Relaxed structures from a DFT study of W on Hf's site in HfO2 (Pca21)

They can include metastable forms and reference structures, such as a clean host or a free molecule. Learned potentials proposed many of the starting structures, and made any amorphous part.

A periodic cell (Hf47O96W, charge -3, net moment 1 μB), relaxed in HSE06:
144
Lattice="-5.2461 -10.0602 5.0588 -5.2461 5.0301 -10.1176 5.2461 -5.0301 -10.1176" pbc="T T T"
Hf -0.176 -1.108 -17.746
O -1.402 0.187 -16.453
O -1.394 -4.826 -16.438
O -0.699 -2.158 -15.881
Hf 0.128 -3.88 -15.176
Hf -2.436 -1.157 -15.175
Hf -2.639 -6.42 -14.963
W -4.77 -8.434 -14.731
O -3.834 -5.12 -13.853
O -1.219 -4.844 -13.878
O -3.832 -0.176 -13.911
O -1.201 0.216 -13.938
O 0.677 -2.867 -13.353
O -1.923 -2.139 -13.356
O -4.534 -2.829 -13.346
O -1.975 -7.102 -13.091
O -4.76 -8.214 -12.67
Hf -5.366 -6.268 -12.678
Hf -0.159 -1.154 -12.67
Hf -2.81 -8.9 -12.617
Hf -0.155 -6.18 -12.613
Hf 2.457 -3.858 -12.645
Hf -2.764 -3.838 -12.623
Hf -2.8 1.196 -12.643
O 3.711 -4.997 -11.513
O -3.967 -10.354 -11.362
O -1.353 -9.878 -11.387
O -3.994 -5.252 -11.367
O 1.175 -5.188 -11.364
O -4.031 -0.199 -11.38
O -1.403 0.197 -11.406
O -1.396 -4.808 -11.348
O -3.327 -2.862 -10.807
O 1.911 -2.86 -10.825
O -5.941 -2.174 -10.839
O -0.708 -2.145 -10.834
O -3.3 2.122 -10.787
O -0.647 -7.162 -10.745
O -5.922 -7.129 -10.697
O -3.22 -7.977 -10.644
Hf -5.039 -8.876 -10.18
Hf -2.435 -11.248 -10.123
Hf 0.192 -8.894 -10.096
Hf -2.427 -6.212 -10.101
Hf 2.818 -6.172 -10.119
Hf -5.075 -3.876 -10.129
Hf 0.159 -3.841 -10.113
Hf -2.46 -1.151 -10.121
Hf -5.072 1.167 -10.094
O -3.837 -10.261 -8.86
O -1.192 -9.892 -8.852
O 1.401 -5.221 -8.853
O -6.471 -4.846 -8.884
O 4.021 -4.757 -8.888
O -1.22 0.197 -8.883
O -3.839 -5.221 -8.85
O -1.219 -4.834 -8.836
O -3.84 -0.193 -8.837
O -6.452 0.167 -8.848
O -1.92 -12.229 -8.306
O -4.562 -7.913 -8.27
O 0.713 -7.891 -8.283
O -7.2 -7.166 -8.273
O 3.343 -7.186 -8.296
O -4.562 -2.874 -8.278
O 0.701 -2.868 -8.3
O -7.159 -2.2 -8.331
O -1.924 -2.171 -8.322
O -4.555 2.176 -8.286
O -1.919 -7.176 -8.246
Hf -0.132 -11.296 -7.553
Hf -2.789 -8.9 -7.609
Hf -5.425 -6.211 -7.603
Hf -0.157 -6.201 -7.583
Hf -8.096 -3.912 -7.647
Hf -2.807 -3.854 -7.588
Hf 2.47 -3.861 -7.612
Hf -0.174 -1.171 -7.625
Hf -2.815 1.196 -7.584
Hf 2.477 -8.896 -7.538
Hf -5.482 -1.187 -7.527
O -9.152 -5.346 -6.434
O -1.408 0.17 -6.372
O -4.024 -10.248 -6.343
O 1.181 -10.213 -6.294
O -1.415 -9.87 -6.339
O -4.023 -5.233 -6.33
O 1.219 -5.204 -6.324
O -6.631 -4.795 -6.349
O -1.409 -4.824 -6.316
O -4.041 -0.216 -6.312
O -8.747 -2.773 -6.067
O -0.731 -12.279 -5.83
O -3.316 -7.897 -5.773
O 1.92 -7.862 -5.765
O -5.955 -7.175 -5.781
O -0.692 -7.178 -5.762
O -3.352 -2.855 -5.784
O 1.936 -2.875 -5.755
O -0.7 -2.167 -5.805
O -6.047 -2.189 -5.683
O -3.312 2.116 -5.741
Hf -2.411 -11.248 -5.071
Hf -5.074 -8.877 -5.084
Hf -7.735 -6.156 -5.098
Hf -2.448 -6.201 -5.066
Hf -5.086 -3.864 -5.069
Hf -2.45 -1.164 -5.064
Hf 0.173 -8.876 -5.048
Hf 0.174 -3.838 -5.047
O -1.213 0.195 -3.853
O -3.852 -10.253 -3.838
O -1.221 -9.866 -3.833
O -9.126 -5.216 -3.803
O -3.837 -5.213 -3.799
O -6.47 -4.839 -3.82
O -1.213 -4.849 -3.797
O -3.836 -0.201 -3.785
O -4.544 -7.894 -3.272
O -1.917 -7.2 -3.261
O -1.919 -2.206 -3.303
O -1.968 -12.171 -3.176
O -7.183 -7.184 -3.244
O -4.579 -2.869 -3.23
O 0.687 -2.868 -3.227
Hf -2.777 -8.911 -2.574
Hf -5.426 -6.199 -2.546
Hf -0.174 -6.196 -2.526
Hf -2.797 -3.847 -2.523
Hf -0.177 -1.135 -2.494
O -4.013 -10.267 -1.329
O -1.379 -9.863 -1.308
O -4.021 -5.235 -1.26
O -1.414 -4.848 -1.261
O -3.31 -7.906 -0.776
O -5.963 -7.223 -0.773
O -3.316 -2.848 -0.734
O -0.689 -2.195 -0.707
Hf -5.076 -8.908 -0.07
Hf -2.436 -11.232 -0.032
Hf -2.454 -6.228 0.006
O -3.869 -10.256 1.178
O -3.802 -5.207 1.281
O -4.54 -7.876 1.652

A periodic cell (Hf47O96W, charge -4), relaxed in HSE06:
144
Lattice="-5.2461 -10.0602 5.0588 -5.2461 5.0301 -10.1176 5.2461 -5.0301 -10.1176" pbc="T T T"
Hf -0.189 -1.082 -17.757
O -1.365 -4.793 -16.445
O -1.397 0.189 -16.43
O -0.689 -2.144 -15.861
Hf 0.138 -3.872 -15.167
Hf -2.435 -1.164 -15.157
Hf -2.67 -6.453 -14.957
W -4.836 -8.34 -14.751
O -3.814 -5.111 -13.856
O -1.198 -4.832 -13.866
O -3.841 -0.187 -13.895
O -1.203 0.223 -13.923
O -1.931 -2.145 -13.355
O 0.698 -2.857 -13.323
O -4.532 -2.831 -13.347
O -1.96 -7.103 -13.093
O -4.762 -8.187 -12.711
Hf -0.165 -1.144 -12.663
Hf -2.816 -8.893 -12.647
Hf -5.384 -6.257 -12.617
Hf -0.148 -6.164 -12.611
Hf -2.758 -3.843 -12.621
Hf 2.486 -3.822 -12.629
Hf -2.815 1.197 -12.635
O 3.681 -5.039 -11.52
O -3.972 -10.337 -11.389
O -1.354 -9.866 -11.404
O -3.985 -5.24 -11.358
O 1.166 -5.166 -11.354
O -4.059 -0.192 -11.366
O -1.464 0.179 -11.396
O -1.4 -4.809 -11.336
O -3.332 -2.856 -10.811
O 1.963 -2.869 -10.751
O -5.935 -2.168 -10.833
O -0.7 -2.142 -10.823
O -3.316 2.136 -10.781
O -3.22 -7.969 -10.681
O -0.645 -7.15 -10.741
O -5.885 -7.119 -10.629
Hf -2.436 -11.239 -10.155
Hf -5.02 -8.879 -10.153
Hf 0.189 -8.882 -10.113
Hf -2.434 -6.218 -10.089
Hf 2.79 -6.165 -10.105
Hf -5.078 -3.875 -10.116
Hf 0.159 -3.833 -10.095
Hf -2.476 -1.153 -10.114
Hf -5.086 1.175 -10.089
O -3.821 -10.263 -8.889
O -1.192 -9.874 -8.859
O -6.469 -4.854 -8.877
O 3.94 -4.728 -8.863
O -1.228 0.202 -8.884
O -3.839 -5.213 -8.845
O 1.361 -5.247 -8.837
O -1.232 -4.836 -8.828
O -3.847 -0.186 -8.828
O -6.46 0.171 -8.849
O -1.906 -12.227 -8.379
O -7.137 -2.201 -8.351
O -4.534 -7.906 -8.281
O 0.714 -7.9 -8.287
O -7.212 -7.166 -8.257
O 3.337 -7.179 -8.285
O -4.553 -2.865 -8.272
O 0.678 -2.904 -8.262
O -1.921 -2.17 -8.32
O -4.564 2.187 -8.279
O -1.926 -7.194 -8.241
Hf -8.095 -3.906 -7.658
Hf -0.152 -1.163 -7.657
Hf -0.105 -11.269 -7.642
Hf -2.788 -8.947 -7.554
Hf -5.428 -6.227 -7.602
Hf -0.177 -6.218 -7.584
Hf -2.805 -3.852 -7.582
Hf -2.817 1.203 -7.587
Hf 2.483 -8.896 -7.538
Hf 2.427 -3.891 -7.545
Hf -5.482 -1.176 -7.525
O -4.141 -10.137 -6.436
O -9.167 -5.325 -6.439
O -6.636 -4.795 -6.351
O -1.4 0.174 -6.38
O 1.185 -10.213 -6.322
O -1.399 -9.986 -6.292
O -4.03 -5.23 -6.33
O 1.206 -5.218 -6.306
O -1.414 -4.838 -6.306
O -4.029 -0.215 -6.303
O -0.672 -12.488 -6.094
O -8.724 -2.754 -6.12
O -3.306 -7.895 -5.763
O 1.923 -7.866 -5.763
O -5.962 -7.182 -5.785
O -0.697 -7.211 -5.768
O -3.347 -2.852 -5.777
O -0.692 -2.164 -5.806
O -3.314 2.126 -5.754
O 1.93 -2.924 -5.652
O -6.045 -2.183 -5.696
Hf -5.073 -8.903 -5.093
Hf -2.451 -6.212 -5.059
Hf -7.753 -6.138 -5.105
Hf -5.092 -3.857 -5.078
Hf -2.438 -1.156 -5.065
Hf 0.185 -8.896 -5.044
Hf 0.152 -3.836 -5.024
Hf -2.046 -11.515 -4.893
O -3.835 -10.293 -3.89
O -1.194 -9.863 -3.779
O -9.174 -5.194 -3.828
O -3.844 -5.213 -3.805
O -1.224 -4.861 -3.786
O -6.48 -4.836 -3.829
O -3.81 -0.181 -3.772
O -1.195 0.202 -3.849
O -4.542 -7.906 -3.276
O -1.918 -7.215 -3.264
O -1.918 -2.214 -3.314
O -7.197 -7.17 -3.247
O -4.582 -2.861 -3.235
O 0.656 -2.884 -3.19
O -2.082 -12.095 -2.837
Hf -2.787 -8.954 -2.615
Hf -5.425 -6.207 -2.562
Hf -0.178 -6.207 -2.521
Hf -2.804 -3.849 -2.528
Hf -0.182 -1.136 -2.487
O -4.008 -10.278 -1.343
O -1.37 -9.84 -1.281
O -4.032 -5.231 -1.272
O -1.434 -4.851 -1.26
O -3.306 -7.912 -0.817
O -5.96 -7.221 -0.798
O -3.326 -2.84 -0.745
O -0.704 -2.19 -0.687
Hf -5.064 -8.911 -0.094
Hf -2.429 -11.245 -0.045
Hf -2.459 -6.25 -0.008
O -3.866 -10.266 1.165
O -3.796 -5.197 1.257
O -4.494 -7.847 1.572

A periodic cell (Hf47O96W, charge -5, net moment 1 μB), relaxed in HSE06:
144
Lattice="-5.2461 -10.0602 5.0588 -5.2461 5.0301 -10.1176 5.2461 -5.0301 -10.1176" pbc="T T T"
Hf -0.187 -1.059 -17.782
O -1.338 -4.756 -16.462
O -1.414 0.18 -16.439
O -0.683 -2.13 -15.85
Hf 0.145 -3.863 -15.166
Hf -2.439 -1.165 -15.166
Hf -2.718 -6.467 -14.932
W -4.895 -8.211 -14.677
O -3.805 -5.062 -13.865
O -1.189 -4.819 -13.862
O -3.844 -0.184 -13.9
O -1.206 0.236 -13.94
O -1.932 -2.132 -13.359
O -4.535 -2.814 -13.35
O 0.705 -2.847 -13.312
O -1.945 -7.106 -13.084
Hf -2.84 -8.886 -12.651
Hf -0.166 -1.132 -12.683
O -4.833 -8.278 -12.594
Hf -5.379 -6.279 -12.632
Hf -0.14 -6.152 -12.617
Hf -2.753 -3.829 -12.621
Hf 2.512 -3.786 -12.591
Hf -2.814 1.2 -12.643
O 3.667 -5.071 -11.531
O -3.96 -10.365 -11.401
O -1.349 -9.853 -11.417
O -3.976 -5.243 -11.368
O -4.06 -0.199 -11.371
O -1.462 0.179 -11.409
O 1.162 -5.158 -11.348
O -1.399 -4.803 -11.338
O -3.335 -2.855 -10.809
O -5.936 -2.164 -10.833
O -0.709 -2.137 -10.831
O -3.303 2.105 -10.764
O -3.204 -7.974 -10.679
O -0.638 -7.138 -10.734
O 1.943 -2.865 -10.728
O -5.88 -7.092 -10.603
Hf -2.436 -11.233 -10.178
Hf -5.026 -8.873 -10.198
Hf 0.186 -8.882 -10.12
Hf -2.433 -6.213 -10.098
Hf 2.776 -6.167 -10.102
Hf -5.084 -3.88 -10.127
Hf 0.149 -3.827 -10.097
Hf -2.48 -1.148 -10.121
Hf -5.086 1.174 -10.091
O -3.83 -10.255 -8.91
O -1.2 -9.868 -8.867
O -3.844 -5.211 -8.854
O -6.473 -4.85 -8.881
O 3.889 -4.734 -8.87
O -6.464 0.165 -8.857
O -1.235 0.206 -8.893
O 1.337 -5.249 -8.837
O -1.246 -4.831 -8.829
O -3.852 -0.189 -8.828
O -1.922 -12.216 -8.424
O -4.532 -7.903 -8.293
O 0.71 -7.897 -8.291
O -7.216 -7.164 -8.26
O 3.339 -7.185 -8.29
O -4.559 -2.866 -8.274
O 0.662 -2.904 -8.255
O -7.144 -2.198 -8.348
O -1.926 -2.164 -8.326
O -4.569 2.19 -8.281
O -1.929 -7.188 -8.241
Hf -0.158 -1.156 -7.661
Hf -0.132 -11.28 -7.636
Hf -2.797 -8.943 -7.574
Hf -5.432 -6.226 -7.617
Hf -0.182 -6.216 -7.587
Hf -8.109 -3.91 -7.646
Hf -2.813 -3.848 -7.587
Hf -2.825 1.206 -7.593
Hf 2.484 -8.9 -7.546
Hf 2.415 -3.882 -7.55
Hf -5.492 -1.176 -7.518
O -4.141 -10.133 -6.45
O -9.107 -5.425 -6.499
O -6.62 -4.792 -6.356
O -1.401 0.179 -6.385
O 1.193 -10.225 -6.339
O -1.39 -9.977 -6.3
O -4.028 -5.23 -6.339
O 1.197 -5.212 -6.31
O -1.418 -4.833 -6.31
O -4.025 -0.22 -6.299
O -0.768 -12.545 -6.177
O -8.73 -2.816 -6.09
O -3.304 -7.897 -5.772
O 1.919 -7.865 -5.775
O -5.957 -7.186 -5.796
O -0.696 -7.207 -5.764
O -3.349 -2.846 -5.782
O -0.693 -2.156 -5.808
O -3.312 2.123 -5.765
O -6.058 -2.179 -5.705
O 1.927 -2.925 -5.641
Hf -5.072 -8.905 -5.101
Hf -2.453 -6.213 -5.065
Hf -7.749 -6.148 -5.114
Hf -5.099 -3.849 -5.09
Hf -2.442 -1.143 -5.061
Hf 0.185 -8.907 -5.05
Hf 0.148 -3.831 -5.026
Hf -2.036 -11.502 -4.89
O -3.85 -10.287 -3.893
O -9.164 -5.203 -3.851
O -1.187 0.208 -3.85
O -1.207 -9.838 -3.777
O -3.849 -5.206 -3.816
O -1.229 -4.859 -3.792
O -6.486 -4.828 -3.837
O -3.796 -0.164 -3.762
O -4.542 -7.896 -3.291
O -1.928 -7.203 -3.263
O -1.917 -2.221 -3.326
O -7.192 -7.174 -3.247
O -4.579 -2.851 -3.245
O 0.65 -2.891 -3.186
O -2.112 -12.067 -2.794
Hf -2.79 -8.952 -2.621
Hf -5.428 -6.198 -2.575
Hf -0.184 -6.204 -2.525
Hf -2.808 -3.849 -2.537
Hf -0.183 -1.139 -2.489
O -4.015 -10.269 -1.353
O -1.369 -9.824 -1.284
O -4.033 -5.23 -1.284
O -1.439 -4.848 -1.265
O -3.308 -7.907 -0.824
O -5.956 -7.212 -0.812
O -3.331 -2.842 -0.754
O -0.703 -2.195 -0.684
Hf -2.431 -11.236 -0.058
Hf -5.065 -8.905 -0.097
Hf -2.463 -6.249 -0.008
O -3.869 -10.255 1.142
O -3.799 -5.189 1.242
O -4.492 -7.837 1.566
